DFT results

Compound	Case	Method	Deformation energy of the substrate [eV]	Deformation energy of the adsorbate [eV]	Interaction energy of adsorbate and substrate frozen in their adsorbed geometries [eV]	non-local dispersion part of the adsorption energy [eV]	Change in vibrational zero-point energy (ZPE) due to adsorption [eV]	Highest harmonic wavenumber of the adsorbate [1/cm]
H2 adsorbed on α-quartz SiO2(0001) with 9.7 geminal silanols per nm²	coverage 0.70 per nm², intact	r²SCAN+rVV10	0.00	0.00	-0.07	-0.04	0.05	4396